Simulation summary

Compound & Symmetry & Method & Result \\
\hline
ScAl$_{3}$C$_{3}$ & R3m & the study of doping limits (r²SCAN, against HSE06's band edges) & p-type doping limit relative to the valence band maximum 0.03 eV; CBM energy minus n-type Fermi-level pinning energy -0.93 eV \\
HfV$_{3}$WOs & R3m & DFT-r2SCAN & G 99 GPa; Young's modulus (Y) 260 GPa \\
SnAs$_{2}$O$_{5}$ & Pbcn & DFT-r2SCAN & average volume per atom 13.8 A^3/atom \\
SrMgHf$_{2}$O$_{6}$ & P4$_{2}$/nmc & DFT-r2SCAN & formation energy -3.50 eV atom⁻¹ \\
Y$_{3}$Al & Cmcm & DFT-r2SCAN & net magnetization 0.00 μB per atom \\
Ti$_{2}$Ir$_{2}$SnS & I$\bar{4}$2d & DFT-HSE06 & theoretical minimum direct energy gap 1.03 eV \\
Cr$_{2}$C & Pnnm & DFT-r2SCAN & G 107 GPa; Young's modulus (Y) 251 GPa \\
TaSiTe & P4/nmm & r²SCAN+rVV10 & formation energy -0.43 eV atom⁻¹ \\